Simulation summary

When Hf6GaAs2 (P-62m) is calculated with DFT (r2SCAN), the electrons per atom (filled shells, Hf 5d) is 3.1, the band centre from the Fermi level (filled shells, Hf 5d) is -2.07 eV, the electrons per atom (filled shells, Ga 4s) is 1.0, the band centre from the Fermi level (filled shells, Ga 4s) is -7.31 eV, the electrons per atom (filled shells, Ga 4p) is 2.5 and the band centre from the Fermi level (filled shells, Ga 4p) is -2.70 eV.